First-principles data

With GGA-PBE, we obtain for the (001) surface of cerussite (PbCO3) (Pnma) (4.3 Å film) a mean distance to the nearest neighbour of 1.526 Å, a distance between the film's outermost nuclei of 3.685 Å and a shortest distance between two atoms of 1.278 Å.
With GGA-PBEsol, we obtain for a (11-20) slab of wurtzite GaSb (6.5 Å film) a mean distance to the nearest neighbour of 2.634 Å, a distance between the film's outermost nuclei of 4.792 Å and a shortest distance between two atoms of 2.617 Å.
With GGA-PBE, we obtain for a (100) slab of tetragonal LiFeAs (P4/nmm) (3.8 Å film) a mean distance to the nearest neighbour of 2.430 Å, a distance between the film's outermost nuclei of 2.214 Å and a shortest distance between two atoms of 2.361 Å.
Calculations on a free-standing 2D crystal of monoclinic SnPtS<sub>4</sub> (P2/m) (2 layers) with PBE+D3(BJ) yield a mean distance to the nearest neighbour of 2.427 Å, a height between the outermost atoms of 8.169 Å and a mean spacing of the layers of 5.349 Å.